{"compound": "InScN2", "space_group": "P3m1, trigonal", "method": "GGA-PBE", "formation energy [eV per atom]": -0.76}
{"compound": "Ti12In2TlSn", "space_group": "P-6m2, hexagonal", "method": "DFT-LDA", "DOS within ~0.4 eV of E_F [states/eV per atom]": 1.220}
{"compound": "Sn2CO2", "space_group": "I-4m2, tetragonal", "system": "pressure: 6 GPa", "method": "HSE06@PBE", "calculated smallest direct gap [eV]": 1.602}
{"compound": "SrSbSe2H", "system": "sheet, on the lattice of SrSbSe2F", "method": "GGA-PBEsol", "calculated band-gap energy [eV]": 0.00}